Calculations on BaCaNb₄O₁₂ (space group P4/mmm, tetragonal) with r2SCAN with spin–orbit coupling yield a VB spin splitting of 0.00 meV, a valence-band spin-splitting strength αv of 0.00 eV Å, a SOC-induced conduction-band spin splitting of 0.00 meV and a conduction-band spin-splitting coefficient α of 0.00 eV Å.